According to B2GP-PLYP-D3(BJ)//ωB97X-D3(BJ), gaseous Ir(dmae) (name: (2-dimethylaminoethoxo)iridium) (remark: not checked against measurements) has a vertical ionization energy of 6.29 eV, an adiabatic ionization energy of 6.12 eV and a vertical electron affinity of 0.14 eV.
According to ωB97M-V//ωB97X-D3(BJ), gaseous La(NH2)2 (name: diamidolanthanum) (remark: not checked against measurements) has a vertical ionization energy of 4.89 eV, an adiabatic ionization energy of 4.77 eV, a vertical electron affinity of 0.62 eV, an adiabatic electron affinity of 0.64 eV and an anion vertical detachment energy of 0.66 eV.
According to B2GP-PLYP-D3(BJ)//ωB97X-D3(BJ), gaseous HfH(NMe2)2 (name: bis(dimethylamido)hydridohafnium) (remark: not checked against measurements) has a vertical ionization energy of 5.82 eV, an adiabatic ionization energy of 5.66 eV, an adiabatic electron affinity of 0.09 eV and an anion vertical detachment energy of 0.28 eV.
At the r²SCAN-D4//ωB97X-D3(BJ) level, gaseous BBr3(NCMe) (name: (acetonitrile)tribromoboron) (remark: not checked against measurements) shows a vertical ionization energy of 8.68 eV, an adiabatic ionization energy of 8.61 eV, a vertical electron affinity of 0.16 eV, an adiabatic electron affinity of 1.63 eV and an anion vertical detachment energy of 3.22 eV.